Simulation summary

| Compound | Symmetry | System | Method | Remark | Result |
|---|---|---|---|---|---|
| TaPt₆Ga | P4/mmm | neutral vacant Ta site, 32-atom supercell, elemental reference states | r2SCAN+SOC | doubtful: it includes the strain energy of another functional's geometry | defect formation energy 3.11 eV |
| Rh₂Cu₂Zn₃ | R-3m | Ru atom occupying a Rh lattice site, 25% Ru-doped | optPBE-vdW | - | density of states within about 0.4 eV of the Fermi level 0.603 states/eV per atom |
| TiMoSe₄ | C2/m | freestanding sheet, number of layers: 1 | rVV10 | - | density of states within about 0.2 eV of the Fermi level 0.636 states/eV per atom |
| (100)-oriented Rb₃AuSn₄ surface | Pmmn | d_slab = 14.1 Å | PBEsol | - | ionization potential 3.14 eV |
| (11-20)-oriented BaSrF₂ surface | R-3m | d_slab = 8.8 Å | HISS+SOC | - | density of states within about 0.2 eV of the Fermi level 0.260 states/eV per atom |
| MnCo₂Al | Fm-3m | Ir atom occupying a Co lattice site, 1-in-16 replacement | BEEF-vdW | - | density of states within about 0.4 eV of the Fermi level 0.747 states/eV per atom; spin polarisation near the Fermi level 50.74 %; net spin moment of the cell 32.38 μB; largest spin moment on one atom 2.760 μB |
| Sc₃InN₄ | C2/c | - | PET-MAD-S 1.6 (machine-learned potential) | - | energy of formation -1.65 eV per atom |
| Y₂Ru₂O₇ (yttrium ruthenate) | Fd-3m | Sn atom occupying an Y lattice site, 1-in-8 replacement | PBEsol | doubtful: the cells may be in different spin or electronic states, so their differences needn't come from the stated change | substitution energy 5.36 eV |
| Sc₄PtAu₃ | Pmmm | - | r2SCAN | - | density of states within about 0.4 eV of the Fermi level 0.670 states/eV per atom |
| (100)-oriented K₂NaScF₆ surface | I4/m | d_slab = 11.9 Å | PBEsol | - | surface energy 0.58 J/m² |
| BaPdGe2 | R-3m | (10-10) surface, 12.4 Å film | r2SCAN | - | mean distance to the nearest neighbour 2.721 Å; distance between the film's outermost nuclei 11.33 Å; shortest distance between two atoms 2.431 Å |
| Cs₂CaZn₂Se₃S | Cm | - | PBEsol | - | shear modulus (Hill average) 17.63 GPa; Young's modulus (Hill average) 43.69 GPa; highest zone-centre vibration of the computed cell 251.7 cm⁻¹; energy of mixing from Cs2CaZn2S4 and Cs2CaZn2Se4 in the C2/m structure 8.068 meV/atom; Poisson's ratio (Hill average) 0.239; longitudinal speed of sound in a polycrystal 3.317 km/s |